Q: What does PBEsol give for the (110) surface plane of LaY<sub>2</sub>Cu (#123) (4.9 Å film)?
A: The work function is 3.12 eV.

Task: estimate the r2SCAN+SOC result for the (110) surface plane of TiNb<sub>2</sub>Mo (#225) (11.3 Å film).
Answer: work function 4.52 eV

Task: estimate the HSE06 result for the (010) surface plane of Co<sub>5</sub>NiGa<sub>6</sub> (#65) (12.0 Å film) (remark: doubtful).
Answer: work function 4.51 eV

Q: What does HSE06 give for the (311) surface plane of alpha-Po (8.0 Å film)?
A: The work function is 4.30 eV.

Experimentally, TaN (phase not stated) has a work function of 4.3 eV (film, approximate, gate metal).
Task: estimate the PBEsol result for the (11-20) surface plane of theta-TaN (#187) (5.9 Å film).
Answer: work function 4.46 eV

Task: estimate the PBEsol result for the (110) surface plane of RuPtZnAl (#216) (17.0 Å film).
Answer: work function 4.93 eV

Task: estimate the BEEF-vdW result for the (001) surface plane of LaAlGe<sub>2</sub> (#63) (7.1 Å film).
Answer: work function 3.73 eV

Task: estimate the r2SCAN result for the (100) surface plane of Au<sub>3</sub>Ag<sub>2</sub>In<sub>2</sub> (#12) (11.8 Å film).
Answer: work function 4.37 eV

Task: estimate the HSEsol+SOC result for a (101) film of BaMg (about 12 Å thick, with La for the outermost Ba).
Answer: work function 3.27 eV

Q: What does PBEsol give for the (110) surface plane of HfZr<sub>4</sub>C<sub>4</sub>N (#139) (9.3 Å film)?
A: The work function is 3.63 eV.

Task: estimate the HISS+SOC result for a (10-10) film of YRhZn (about 12 Å thick (on the ordered crystal's own axes), with Ir for the outermost Rh).
Answer: work function 3.08 eV

Q: What does MVS give for the (100) surface plane of ScPtCu (#107) (5.0 Å film)?
A: The work function is 3.70 eV.

Task: estimate the TM result for the (100) surface plane of D022 NbAl<sub>3</sub> (#139) (3.8 Å film).
Answer: work function 4.21 eV

Task: estimate the WC result for the (110) surface plane of CoNi<sub>2</sub>Sn<sub>4</sub> (#12) (11.3 Å film).
Answer: work function 4.31 eV

Q: What does HSE06 give for the (10-10) surface of SrAu4CuGa2 (R-3m) (3.8 Å film) (remark: doubtful)?
A: The work function is 4.15 eV.

Task: estimate the optPBE-vdW result for Te substituting for Br in a sheet of LuOBr (12.5% Te) (remark: doubtful).
Answer: work function 5.92 eV